Compound	Case	Theory	Remark	Result
TiN(111) with a complete O monolayer at the would-be N positions and 1/3 ML of H bound to O	surface O atom (bonded to 3 Ti; 0.1 Å below the adsorbate-free surface's top heavy atom) beside the adsorbed product of the step O-H* + MoO2Cl2 → O-MoO2Cl* + HCl, adsorption density 1.08 nm⁻²	r²SCAN+rVV10	an idealized termination; the product may have lower forms	smallest bond length d(O–Ti) 1.95 angstrom; longest O-Ti bond distance 1.98 angstrom
bare tetragonal SrTiO3(001), TiO2-ended	surface O atom (bonded to 2 Ti and 2 Sr; level with the surface's top heavy atom; one of 16 alike)	r²SCAN+rVV10	the real surface's full reconstruction is left out	smallest bond length d(O–Ti) 1.86 angstrom; longest O-Ti bond distance 2.04 angstrom; smallest bond length d(O–Sr) 2.63 angstrom; longest O-Sr bond distance 2.72 angstrom